Computed values

Crystal & System & Theory & Remark & Spin population (Hirshfeld) of the hydroxido ligand & OtBu Hirshfeld spin population \\
\hline
gaseous CrO2(OH)(OtBu)⁺ & doublet, cation of: (tert-butoxo)(hydroxo)dioxochromium & ωB97X-D3(BJ) & the ion is at best metastable & 0.00 & 0.97 \\